{"compound": "D022 InPd3", "system": "(112) surface plane, top layer InPd3, then InPd3", "method": "DFT-r2SCAN", "outward shift δz of outer In atoms with respect to mid-slab [angstrom]": -0.01, "outward shift δz of outer Pd atoms with respect to mid-slab [angstrom]": -0.04}
{"compound": "Co3Si", "space_group": "P6_3/mmc", "system": "(10-11) surface plane, top layer CoSi, then 2 Co", "method": "DFT-r2SCAN", "outward shift δz of outer Co atoms with respect to mid-slab [angstrom]": -0.11, "outward shift δz of outer Si atoms with respect to mid-slab [angstrom]": -0.08}
{"compound": "cubic dizirconium carbide", "system": "(111) surface plane, top layer a half layer of C, then 4 Zr", "method": "DFT-r2SCAN", "outward shift δz of outer C atoms with respect to mid-slab [angstrom]": -0.33}
{"compound": "Ca2SnGe2", "space_group": "P4/mbm", "system": "(201) surface, ending in Ge over Ca", "method": "DFT-r2SCAN", "outward shift δz of outer Ge atoms with respect to mid-slab [angstrom]": -0.05}